DFT results

[r²SCAN] Ga3P2As (P-4m2): lowest ω_opt(Γ) (< 0 if imaginary) = 63.43 cm-1, directionally averaged lattice thermal conductivity κ_L at room temperature = 38.76 W/m-K, lattice thermal conductivity perpendicular to the c axis at room temperature = 42.92 W/m-K, κ_L along the c axis at room temperature = 30.43 W/m-K, average lattice thermal conductivity of the isotopically pure crystal at room temperature = 39.91 W/m-K